Calculated properties

Within HSE06 ΔSCF on r2SCAN+rVV10 geometries, a C atom (bonded to 3 H and C) of intact adsorbed EtOH on dried amorphous SiO2, with strained, exposed Si and 1.4 free OH per nm² (coverage 0.69 per nm²) (remark: its lab check passed, but had no case like this; one small patch, and a learned potential made the glass; the surface is metastable, as it has a lower form) is found to have a C 1s core-level binding energy (CLBE, from the surface's pre-adsorption vacuum level, aligned to one measured peak) of 291.45 eV.